DFT results

## amorphous phase of In-Ga-Zn-O with 2:1:1 cation stoichiometry, O atom (neighbours Zn at 1.83 Å (which has 3 O), In at 2.06 Å (5 O), In at 2.17 Å (6 O)), defect-free quenched configuration #1, spectral broadening 1 eV, measured ZnO peak used as the energy calibration standard
r2SCAN with half a core hole results
remark: such values missed their lab check; a learned potential made the glass
O K-edge XANES onset energy at σ = 0.25 Mb: 531.27 eV
absorption-weighted mean photon energy ⟨E⟩ at the O K edge from 528 to 548 eV: 538.79 eV
oxygen K-edge absorption peak energy (1st of 3 peaks): 533.6 eV
photon energy of O K-edge absorption peak 2 of 3: 538.2 eV
energy of the 3rd of 3 peaks in the O K-edge XAS spectrum: 541.5 eV

## amorphous phase of In-Ga-Zn-O with 5:1:6 cation stoichiometry, O atom (neighbours Ga at 1.85 Å (which has 4 O), Zn at 2.03 Å (4 O), In at 2.13 Å (5 O); 3.26 Å from the defect) at an O vacancy (charge +2; the missing O was bonded to 3 In; nearest metals In at 2.3 Å, In at 2.5 Å, In at 3.0 Å, In at 3.2 Å and In at 3.3 Å), broadening = 1 eV, energy calibrated to expt. ZnO peak
r2SCAN with a full core hole results
remark: such values missed their lab check; a learned potential made the glass; includes a lasting rearrangement of the glass
O K-edge XANES onset energy at σ = 0.25 Mb: 531.63 eV
absorption-weighted mean photon energy ⟨E⟩ at the O K edge from 528 to 548 eV: 538.12 eV
oxygen K-edge absorption peak energy (1st of 2 peaks): 533.8 eV
photon energy of O K-edge absorption peak 2 of 2: 537.6 eV

## amorphous InGaZnO4 (cooled at 270 K/ps), O atom (neighbours Zn at 1.86 Å (which has 4 O), In at 2.08 Å (6 O), In at 2.08 Å (6 O)), defect-free, quenched sample 2, 1 eV broadening, energy scale calibrated to ZnO's measured peak
LAK with a full core hole on r2SCAN geometries results
remark: such values missed their lab check; a learned potential made the glass
O K-edge XANES onset energy at σ = 0.25 Mb: 531.52 eV
absorption-weighted mean photon energy ⟨E⟩ at the O K edge from 528 to 548 eV: 538.43 eV
oxygen K-edge absorption peak energy (1st of 2 peaks): 533.2 eV
photon energy of O K-edge absorption peak 2 of 2: 536.4 eV

## amorphous In-Ga-Zn oxide (In:Ga:Zn = 1:3:2), O atom (neighbours Zn at 1.85 Å (which has 4 O), Ga at 1.85 Å (4 O), Ga at 1.88 Å (4 O)), defect-free, quenched sample 4, 1 eV broadening, energy scale calibrated to ZnO's measured peak
r2SCAN with a full core hole results
remark: such values missed their lab check; a learned potential made the glass
O K-edge XANES onset energy at σ = 0.25 Mb: 532.91 eV
absorption-weighted mean photon energy ⟨E⟩ at the O K edge from 528 to 548 eV: 538.92 eV
oxygen K-edge absorption peak energy (1st of 2 peaks): 534.9 eV
photon energy of O K-edge absorption peak 2 of 2: 547.3 eV

## amorphous phase of In-Ga-Zn-O with 10:1:1 cation stoichiometry, O atom (neighbours Ga at 1.86 Å (which has 4 O), In at 2.06 Å (5 O), In at 2.17 Å (3 O); 3.22 Å from the defect) at an O vacancy (charge 0; the missing O was bonded to 3 In; nearest metals In at 1.4 Å, In at 2.1 Å, In at 2.2 Å, In at 3.2 Å and In at 3.6 Å), broadening = 1 eV, energy calibrated to expt. ZnO peak
LAK with a full core hole on r2SCAN geometries results
remark: such values missed their lab check; a learned potential made the glass
O K-edge XANES onset energy at σ = 0.25 Mb: 531.21 eV
absorption-weighted mean photon energy ⟨E⟩ at the O K edge from 528 to 548 eV: 538.07 eV
oxygen K-edge absorption peak energy (1st of 3 peaks): 534.4 eV
photon energy of O K-edge absorption peak 2 of 3: 537.7 eV
energy of the 3rd of 3 peaks in the O K-edge XAS spectrum: 539.5 eV

## amorphous In-Zn-O with In:Zn = 1:1, O atom (neighbours Zn at 1.93 Å (which has 4 O), Zn at 1.94 Å (4 O), Zn at 1.97 Å (4 O)), defect-free quenched configuration #1, spectral broadening 1 eV, measured ZnO peak used as the energy calibration standard
r2SCAN with a full core hole results
remark: such values missed their lab check; a learned potential made the glass
O K-edge XANES onset energy at σ = 0.25 Mb: 531.58 eV
absorption-weighted mean photon energy ⟨E⟩ at the O K edge from 528 to 548 eV: 538.45 eV
oxygen K-edge absorption peak energy (1st of 2 peaks): 533.2 eV
photon energy of O K-edge absorption peak 2 of 2: 542.2 eV

## amorphous phase of In-Ga-Zn-O with 2:1:2 cation stoichiometry, O atom (neighbours Ga at 1.81 Å (which has 4 O), Ga at 1.85 Å (4 O), Zn at 1.95 Å (4 O)), defect-free quenched configuration #1, spectral broadening 1 eV, measured ZnO peak used as the energy calibration standard
r2SCAN with half a core hole results
remark: such values missed their lab check; a learned potential made the glass
O K-edge XANES onset energy at σ = 0.25 Mb: 532.94 eV
absorption-weighted mean photon energy ⟨E⟩ at the O K edge from 528 to 548 eV: 539.37 eV
oxygen K-edge absorption peak energy (1st of 2 peaks): 537.5 eV
photon energy of O K-edge absorption peak 2 of 2: 543.2 eV

## amorphous In-Ga-O with In:Ga = 3:1, mean spectrum of 8 random O atoms, defect-free quenched configuration #3, spectral broadening 1 eV, measured ZnO peak used as the energy calibration standard
LAK with a full core hole on r2SCAN geometries results
remark: such values missed their lab check; a learned potential made the glass
O K-edge XANES onset energy at σ = 0.25 Mb: 531.72 eV
absorption-weighted mean photon energy ⟨E⟩ at the O K edge from 528 to 548 eV: 538.24 eV
oxygen K-edge absorption peak energy (1st of 2 peaks): 533.7 eV
photon energy of O K-edge absorption peak 2 of 2: 538.3 eV

## amorphous phase of In-Ga-Zn-O with 1:1:2 cation stoichiometry, O atom (neighbours Zn at 1.90 Å (which has 5 O), In at 2.04 Å (5 O), In at 2.09 Å (6 O)), defect-free, quenched sample 1, rearranged to a lower-energy structure, broadened by 1 eV, energy axis aligned to the experimental ZnO peak
LAK with a full core hole on r2SCAN geometries results
remark: such values missed their lab check; a learned potential made the glass
O K-edge XANES onset energy at σ = 0.25 Mb: 531.20 eV
absorption-weighted mean photon energy ⟨E⟩ at the O K edge from 528 to 548 eV: 538.48 eV
oxygen K-edge absorption peak energy (1st of 4 peaks): 533.2 eV
photon energy of O K-edge absorption peak 2 of 4: 537.9 eV
energy of the 3rd of 4 peaks in the O K-edge XAS spectrum: 542.7 eV
4th peak energy in O K-XANES (of 4 peaks): 544.6 eV

## amorphous phase of In-Ga-Zn-O with 1:1:4 cation stoichiometry, O atom (neighbours Ga at 1.82 Å (which has 4 O), Zn at 1.94 Å (4 O), Zn at 2.08 Å (5 O)), defect-free quenched configuration #1, spectral broadening 1 eV, measured ZnO peak used as the energy calibration standard
LAK with a full core hole on r2SCAN geometries results
remark: such values missed their lab check; a learned potential made the glass
O K-edge XANES onset energy at σ = 0.25 Mb: 531.91 eV
absorption-weighted mean photon energy ⟨E⟩ at the O K edge from 528 to 548 eV: 538.63 eV
oxygen K-edge absorption peak energy (1st of 2 peaks): 535.3 eV
photon energy of O K-edge absorption peak 2 of 2: 542.8 eV

## amorphous phase of In-Ga-Zn-O with 4:2:3 cation stoichiometry, O atom (of a hydroxyl; neighbours Zn at 2.02 Å (which has 4 O), Zn at 2.05 Å (4 O), In at 2.30 Å (6 O); H at 0.993 Å; 0.99 Å from the defect) at interstitial H (charge +1; as a hydroxyl; nearest metals Zn at 2.3 Å, Zn at 2.4 Å, In at 2.7 Å, In at 2.8 Å and Ga at 2.9 Å), broadening = 1 eV, energy calibrated to expt. ZnO peak
r2SCAN with a full core hole results
remark: such values missed their lab check; a learned potential made the glass; the structure isn't a minimum in HSE06; includes a lasting rearrangement of the glass
O K-edge XANES onset energy at σ = 0.25 Mb: 533.61 eV
absorption-weighted mean photon energy ⟨E⟩ at the O K edge from 528 to 548 eV: 539.37 eV
position of the only O K-edge absorption peak: 539.0 eV

## amorphous In-Ga-Zn oxide (In:Ga:Zn = 1:2:1), O atom (neighbours Ga at 1.82 Å (which has 5 O), In at 2.11 Å (6 O), In at 2.16 Å (5 O)), defect-free, quenched sample 1, 1 eV broadening, energy scale calibrated to ZnO's measured peak
r2SCAN with half a core hole results
remark: such values missed their lab check; a learned potential made the glass
O K-edge XANES onset energy at σ = 0.25 Mb: 531.78 eV
absorption-weighted mean photon energy ⟨E⟩ at the O K edge from 528 to 548 eV: 539.01 eV
oxygen K-edge absorption peak energy (1st of 4 peaks): 533.0 eV
photon energy of O K-edge absorption peak 2 of 4: 535.8 eV
energy of the 3rd of 4 peaks in the O K-edge XAS spectrum: 541.2 eV
4th peak energy in O K-XANES (of 4 peaks): 545.8 eV

## amorphous In-Ga-Zn oxide (In:Ga:Zn = 5:1:3), O atom (of a hydroxyl; neighbours In at 2.21 Å (which has 6 O), In at 2.33 Å (6 O), In at 2.44 Å (5 O); H at 1.005 Å; 1.01 Å from the defect) at interstitial H (charge +1; as a hydroxyl; nearest metals In at 2.5 Å, In at 2.6 Å, In at 2.7 Å, In at 2.7 Å and In at 3.0 Å), 1 eV broadening, energy scale calibrated to ZnO's measured peak
r2SCAN with half a core hole results
remark: such values missed their lab check; a learned potential made the glass
O K-edge XANES onset energy at σ = 0.25 Mb: 532.54 eV
absorption-weighted mean photon energy ⟨E⟩ at the O K edge from 528 to 548 eV: 539.35 eV
oxygen K-edge absorption peak energy (1st of 2 peaks): 534.2 eV
photon energy of O K-edge absorption peak 2 of 2: 539.5 eV

## amorphous In-Ga-O with In:Ga = 1:1, O atom (neighbours Ga at 1.89 Å (which has 5 O), In at 2.13 Å (5 O), In at 2.14 Å (6 O)), defect-free quenched configuration #4, spectral broadening 1 eV, measured ZnO peak used as the energy calibration standard
r2SCAN with a full core hole results
remark: such values missed their lab check; a learned potential made the glass
O K-edge XANES onset energy at σ = 0.25 Mb: 531.43 eV
absorption-weighted mean photon energy ⟨E⟩ at the O K edge from 528 to 548 eV: 538.46 eV
oxygen K-edge absorption peak energy (1st of 3 peaks): 533.4 eV
photon energy of O K-edge absorption peak 2 of 3: 535.6 eV
energy of the 3rd of 3 peaks in the O K-edge XAS spectrum: 541.6 eV

## amorphous phase of In-Ga-Zn-O with 4:1:1 cation stoichiometry, O atom (neighbours Ga at 1.90 Å (which has 5 O), In at 2.12 Å (5 O), In at 2.17 Å (5 O), In at 2.35 Å (5 O); 3.16 Å from the defect) at an O vacancy (charge +2; the missing O was bonded to 2 In and 2 Zn; nearest metals In at 2.0 Å, Zn at 2.4 Å, In at 2.7 Å, Zn at 2.8 Å and In at 3.4 Å), broadening = 1 eV, energy calibrated to expt. ZnO peak
r2SCAN with a full core hole results
remark: such values missed their lab check; a learned potential made the glass; includes a lasting rearrangement of the glass
O K-edge XANES onset energy at σ = 0.25 Mb: 531.81 eV
absorption-weighted mean photon energy ⟨E⟩ at the O K edge from 528 to 548 eV: 538.50 eV
oxygen K-edge absorption peak energy (1st of 3 peaks): 534.5 eV
photon energy of O K-edge absorption peak 2 of 3: 536.6 eV
energy of the 3rd of 3 peaks in the O K-edge XAS spectrum: 541.0 eV

## amorphous Ga2O3, O atom (neighbours Ga at 1.85 Å (which has 4 O), Ga at 1.85 Å (4 O), Ga at 2.02 Å (5 O)), defect-free, quenched sample 2, 1 eV broadening, energy scale calibrated to ZnO's measured peak
LAK with a full core hole on r2SCAN geometries results
remark: such values missed their lab check; a learned potential made the glass
O K-edge XANES onset energy at σ = 0.25 Mb: 532.70 eV
absorption-weighted mean photon energy ⟨E⟩ at the O K edge from 528 to 548 eV: 538.80 eV
oxygen K-edge absorption peak energy (1st of 2 peaks): 534.2 eV
photon energy of O K-edge absorption peak 2 of 2: 541.7 eV